DFT results

Task: estimate the HSE06 on r2SCAN+rVV10 geometries result for polar orthorhombic (Pca21) ZrO2 ((011) film at +3% biaxial strain, lowest unconstrained path found for polarization reversal in 32 formula units).
Answer: calculated band gap E<sub>g</sub> (at the transition state) 5.38 eV

Task: estimate the r2SCAN+rVV10 result for orthorhombic antipolar Hf<sub>0.5</sub>Zr<sub>0.5</sub>O<sub>2</sub> (space group No. 61, Pbca) containing uncompensated oxygen vacancies on 3.12% of the O sublattice (Hf<sub>16</sub>Zr<sub>16</sub>O<sub>62</sub> SQS supercell, one configuration, matched to the polar phase's (001) plane at -2% biaxial strain, own lowest-energy orientation) (remark: not checked against measurements).
Answer: calculated band gap E<sub>g</sub> (counting any defect levels) 1.73 eV